Simulation summary

Compound & System & Theory & Remark & Result \\
\hline
(101) face of alpha-cristobalite SiO$_2$ carrying 4.9 hydroxyls per square nanometre as single silanols & C atom (in C9H27N3Sn; bonded to 3 H and C; one of 2 alike) of reacted Sn(iPr)(NMe2)3 (turned into C9H27N3Sn (with H2 from the slab, on O)), surface coverage 0.61 nm⁻² & PBEsol ΔSCF on r²SCAN+rVV10 geometries & not checked against measurements; other products may be lower & core-level C 1s binding-energy shift (relative to C bonded to 3 H and C in gaseous Sn(iPr)(NMe2)3) -0.06 eV \\
uncovered (0001) face of ruthenium & C atom (bonded to 2 O and C, and to Ru of the surface) of intact adsorbed CF3COOH, surface coverage 0.99 nm⁻² & RPBE ΔSCF on r²SCAN+rVV10 geometries & not checked against measurements & C 1s XPS chemical shift vs. C bonded to 2 O and C in CF$_3$COOH vapor with the adsorbate-free substrate's work function added -4.92 eV \\
($\bar{1}$11)-oriented monoclinic HfO$_2$ after surface hydroxylation (2.3 × 10¹⁴ terminal and 2.3 × 10¹⁴ bridging OH groups/cm²) & C atom (bonded to H, 2 C and Ru, and to Hf of the surface) of intact adsorbed RuCp2, surface coverage 0.76 nm⁻² & HSE06 ΔSCF on r²SCAN+rVV10 geometries & not checked against measurements & core-level C 1s binding-energy shift (relative to C bonded to H, 2 C and Ru in gaseous RuCp2) -0.38 eV \\